Computed values

1. Nd2NiGa12 (P4/nbm, No. 125): r2SCAN gallium 4p occupation number per atom 2.1, DOS-weighted average of E − EF over occupied Ga 4p states -3.83 eV
2. CuCrTaO6 (P4_2nm, No. 102): r2SCAN+U oxygen 2p occupation number per atom 4.9, O 2p-band center vs. VBM (occupied states) -3.23 eV
3. SrCaRh2In4 (Amm2): r2SCAN rhodium 4d occupation number per atom 8.6, DOS-weighted average of E − EF over occupied Rh 4d states -1.99 eV, indium 5s occupation number per atom 1.2, DOS-weighted average of E − EF over occupied In 5s states -5.71 eV, indium 5p occupation number per atom 2.3, DOS-weighted average of E − EF over occupied In 5p states -2.57 eV
4. K2AgGeBr6 (P2_1/c, No. 14): r2SCAN+rVV10 potassium 3p occupation number per atom 6.0, DOS-weighted average of E − EF over occupied K 3p states -13.23 eV, silver 4d occupation number per atom 9.8, DOS-weighted average of E − EF over occupied Ag 4d states -3.40 eV, germanium 4s occupation number per atom 1.7, DOS-weighted average of E − EF over occupied Ge 4s states -7.30 eV
5. Cr2Rh5Ge (Pbam, No. 55): r2SCAN chromium 3d occupation number per atom 4.8, DOS-weighted average of E − EF over occupied Cr 3d states -2.27 eV, rhodium 4d occupation number per atom 8.3, DOS-weighted average of E − EF over occupied Rh 4d states -2.98 eV, germanium 4s occupation number per atom 1.3, DOS-weighted average of E − EF over occupied Ge 4s states -9.86 eV
6. CeCo9Ge4 (I4/mcm, No. 140): r2SCAN cerium 5d occupation number per atom 2.4, DOS-weighted average of E − EF over occupied Ce 5d states -2.89 eV, cerium 4f occupation number per atom 1.2, DOS-weighted average of E − EF over occupied Ce 4f states -0.40 eV, cobalt 3d occupation number per atom 7.8, DOS-weighted average of E − EF over occupied Co 3d states -2.44 eV
7. YCo3Ga2 (Cmmm, No. 65): r2SCAN yttrium 4d occupation number per atom 2.2, DOS-weighted average of E − EF over occupied Y 4d states -2.25 eV, cobalt 3d occupation number per atom 7.8, DOS-weighted average of E − EF over occupied Co 3d states -1.98 eV, gallium 4s occupation number per atom 1.2, DOS-weighted average of E − EF over occupied Ga 4s states -7.07 eV
8. BaLaNiO4 (I4mm, No. 107): r2SCAN+U barium 5p occupation number per atom 5.8, DOS-weighted average of E − EF over occupied Ba 5p states -10.76 eV, lanthanum 5d occupation number per atom 1.2, DOS-weighted average of E − EF over occupied La 5d states -2.83 eV, lanthanum 4f occupation number per atom 0.2, DOS-weighted average of E − EF over occupied La 4f states -2.09 eV
9. Li4RuTcO6 (C2, No. 5): r2SCAN ruthenium 4d occupation number per atom 6.1, Ru 4d-band center vs. VBM (occupied states) -3.65 eV, technetium 4d occupation number per atom 4.8, Tc 4d-band center vs. VBM (occupied states) -4.24 eV, oxygen 2p occupation number per atom 5.0, O 2p-band center vs. VBM (occupied states) -4.27 eV
10. HgTi(AsO4)2 (C2/m): r2SCAN mercury 5d occupation number per atom 9.8, Hg 5d-band center vs. VBM (occupied states) -4.76 eV, titanium 3d occupation number per atom 1.9, Ti 3d-band center vs. VBM (occupied states) -3.60 eV, arsenic 4s occupation number per atom 0.5, As 4s-band center vs. VBM (occupied states) -8.78 eV
11. YAg2AsSe4 (P2/m, No. 10): r2SCAN silver 4d occupation number per atom 9.9, Ag 4d-band center vs. VBM (occupied states) -3.58 eV, yttrium 4d occupation number per atom 1.8, arsenic 4s occupation number per atom 2.0, As 4s-band center vs. VBM (occupied states) -10.54 eV, arsenic 4p occupation number per atom 2.6
12. ScZrN (P-6m2, No. 187): r2SCAN scandium 3d occupation number per atom 1.6, DOS-weighted average of E − EF over occupied Sc 3d states -2.64 eV, zirconium 4d occupation number per atom 2.9, DOS-weighted average of E − EF over occupied Zr 4d states -1.82 eV, nitrogen 2p occupation number per atom 4.1, DOS-weighted average of E − EF over occupied N 2p states -4.54 eV
13. In5GaBi2 (Pbam, No. 55): r2SCAN+rVV10 gallium 4p occupation number per atom 1.8, bismuth 6s occupation number per atom 1.8, DOS-weighted average of E − EF over occupied Bi 6s states -10.65 eV, bismuth 6p occupation number per atom 2.9, DOS-weighted average of E − EF over occupied Bi 6p states -3.00 eV
14. Hf2ZnAl2 (C2/m): r2SCAN hafnium 5d occupation number per atom 3.2, DOS-weighted average of E − EF over occupied Hf 5d states -1.84 eV, zinc 3d occupation number per atom 9.9, DOS-weighted average of E − EF over occupied Zn 3d states -7.72 eV, aluminum 3p occupation number per atom 2.6, DOS-weighted average of E − EF over occupied Al 3p states -2.90 eV
15. Mn22GeC6 (P-1): r2SCAN carbon 2p occupation number per atom 3.5, DOS-weighted average of E − EF over occupied C 2p states -5.19 eV
16. K3La2YO6 (C2/m, No. 12): r2SCAN potassium 3p occupation number per atom 6.0, K 3p-band center vs. VBM (occupied states) -12.35 eV, lanthanum 5d occupation number per atom 1.2, La 5d-band center vs. VBM (occupied states) -1.50 eV, lanthanum 4f occupation number per atom 0.2, La 4f-band center vs. VBM (occupied states) -0.61 eV
17. VFeRuIr (Pmmm): r2SCAN vanadium 3d occupation number per atom 3.8, DOS-weighted average of E − EF over occupied V 3d states -2.58 eV, iron 3d occupation number per atom 6.5, DOS-weighted average of E − EF over occupied Fe 3d states -3.20 eV, ruthenium 4d occupation number per atom 7.4, DOS-weighted average of E − EF over occupied Ru 4d states -2.95 eV
18. Rb3CdB5O10 (P2_1/c, No. 14): r2SCAN oxygen 2p occupation number per atom 5.0, O 2p-band center vs. VBM (occupied states) -2.64 eV
19. HfTi2Ni (P4/mmm, No. 123): r2SCAN hafnium 5d occupation number per atom 3.3, DOS-weighted average of E − EF over occupied Hf 5d states -1.50 eV, titanium 3d occupation number per atom 2.9, DOS-weighted average of E − EF over occupied Ti 3d states -1.63 eV, nickel 3d occupation number per atom 8.8, DOS-weighted average of E − EF over occupied Ni 3d states -2.45 eV
20. KTi(SO4)2·H2O (P2_1/m, No. 11): r2SCAN+U sulfur 3p occupation number per atom 1.2, S 3p-band center vs. VBM (occupied states) -8.02 eV, oxygen 2p occupation number per atom 4.9, O 2p-band center vs. VBM (occupied states) -4.91 eV
21. LaMg9Pd3 (C2/m, No. 12): r2SCAN lanthanum 5d occupation number per atom 3.0, DOS-weighted average of E − EF over occupied La 5d states -1.38 eV, lanthanum 4f occupation number per atom 0.1, DOS-weighted average of E − EF over occupied La 4f states -1.37 eV, palladium 4d occupation number per atom 9.6, DOS-weighted average of E − EF over occupied Pd 4d states -3.05 eV
22. Tl3AsCl6 (P2_1/c, No. 14): r2SCAN+rVV10 chlorine 3p occupation number per atom 5.4, Cl 3p-band center vs. VBM (occupied states) -2.72 eV
23. KScUSe5 (Cmcm, No. 63): r2SCAN+rVV10 potassium 3p occupation number per atom 6.0, K 3p-band center vs. VBM (occupied states) -13.93 eV, scandium 3d occupation number per atom 1.6, uranium 6d occupation number per atom 2.5, uranium 5f occupation number per atom 2.9, U 5f-band center vs. VBM (occupied states) -0.74 eV
24. NiRhGe2 (Pmn2_1, No. 31): r2SCAN germanium 4p occupation number per atom 2.7, DOS-weighted average of E − EF over occupied Ge 4p states -3.90 eV